formula & space group & functional & remark & result \\
\hline
triclinic Nb$_3$ScBi$_6$O$_{18}$ & #1 & DFT-r2SCAN & - & elastic stiffness constant C$_{24}$ -2.6 GPa; elastic stiffness constant C$_{25}$ -2.6 GPa; elastic stiffness constant C$_{26}$ 2.5 GPa; elastic stiffness constant C$_{34}$ -1.2 GPa; elastic stiffness constant C$_{35}$ 0.3 GPa; elastic stiffness constant C$_{36}$ 3.7 GPa \\
TiFeCo6 & P4/mmm & DFT-r2SCAN & - & reflectivity at 450 nm 59 %; reflectivity at 550 nm 64 %; reflectivity at 633 nm 63 %; reflectivity at 650 nm 63 % \\
CaCr2HfO6 & R3 & r2SCAN+SOC & - & MAE density -0.068 MJ/m³; magnetocrystalline anisotropy (MCA) -0.023 meV per magnetic atom \\
RbBa3BiO6 & R-3c & DFT-r2SCAN & - & calculated bandgap energy 2.14 eV \\
orthorhombic PaSrLiSe$_4$ & #74 & r2SCAN+rVV10 & - & calculated minimum direct band gap 1.56 eV; calculated fundamental gap including spin–orbit effects 1.32 eV \\
rhombohedral BaCm(CO$_3$)$_2$F & #166 & DFT-r2SCAN & - & E$_{hull}$ 0.0 meV atom⁻¹; energy of cohesion 6.19 eV atom⁻¹; theoretical density 6.26 g/cc; total moment μ$_{tot}$ 0.00 μB per formula unit; formation energy with SOC -2.637 eV atom⁻¹ \\
tetragonal MnZn$_2$MgS$_4$ & #121 & DFT-r2SCAN & - & average partial charge on magnesium by Bader partitioning 1.67 e; average partial charge on zinc by Bader partitioning 0.97 e; average partial charge on manganese by Bader partitioning 1.22 e; average partial charge on sulfur by Bader partitioning -1.21 e \\
Nb3V3Rh2 & R32 & DFT-r2SCAN & - & plasma energy ħω_p 3.59 eV; rms electron group velocity at E$_F$ 3.73 ×10⁵ m/s; interconnect figure of merit ρλ 14.8 ×10⁻¹⁶ Ω m²; plasma frequency along the direction where it is lowest 3.59 eV; Drude plasma energy (maximum over directions) 3.61 eV; ρλ along the most favorable axis 14.8 ×10⁻¹⁶ Ω m² \\
monoclinic Cu$_3$Pt$_2$Ni$_2$ & #12 & DFT-r2SCAN & - & worst-axis resistivity scaling figure of merit ρ$_0$ × λ 19.2 ×10⁻¹⁶ Ω m² \\
monoclinic PdCoNa$_2$O$_4$ & #10 & DFT-HSE06 & - & magnitude of the largest Pd magnetic moment within atomic spheres 0.53 μB; magnitude of the largest O magnetic moment within atomic spheres 0.18 μB \\
hexagonal In$_3$PdSr$_2$ & #194 & DFT-r2SCAN & - & electric field gradient (EFG) V$_{zz}$ at strontium nuclei 2.64 ×10²¹ V/m²; quadrupole asymmetry parameter for strontium 0.00; size of the Sr NMR quadrupolar coupling C$_Q$ 19.5 MHz; highest-frequency Sr NQR line 3.24 MHz; electric field gradient (EFG) V$_{zz}$ at palladium nuclei -0.60 ×10²¹ V/m²; quadrupole asymmetry parameter for palladium 0.00 \\
orthorhombic PdNiY & #74 & DFT-r2SCAN & - & shear modulus 46.0 GPa; elastic modulus 123 GPa; Poisson's ratio σ 0.34; theoretical density 8.32 g/cc; bulk modulus B 130 GPa; universal elastic anisotropy index 0.37 \\
monoclinic SmNd$_2$Li$_3$Te$_6$ & #12 & DFT-HSE06 & 4f levels left out & calculated bandgap energy 1.33 eV \\
CsTl(SO$_{4}$)$_{2}$ & P$\bar{3}$, trigonal & DFT-r2SCAN & - & in-plane (ab) electron effective mass 1.6 m_e; electron effective mass along the c axis 3.5 m_e \\
monoclinic PaSc$_2$Li$_2$Se$_6$ & #12 & DFT-r2SCAN & - & atomic volume 23.9 Å³/atom \\
tetragonal Al$_4$Ag$_8$La & #139 & DFT-r2SCAN & - & B$_0$ 97 GPa \\